Computed values

We ran DFT-HSE06 on Ca2SnTe3 (space group P-3m1, trigonal) and found that its mean electron mass is 0.23 m_e.
We ran DFT-PBEsol on Mg6TiSe8 (space group Fm-3m, cubic) (remark: without LO-TO splitting) and found that its top optical phonon is 319 cm-1.
We ran optB88-vdW on Ba2Ta3O8 (space group C2/m, monoclinic) and found that its density of states within about 0.4 eV of the Fermi level is 0.285 states/eV per atom.
When ordered SnCdSe0.5Te1.5 (space group I4/mmm, tetragonal) is calculated with PET-OMAD-S (machine-learned potential), the lowest optical phonon at the zone centre (negative if imaginary) is -49.02 cm⁻¹.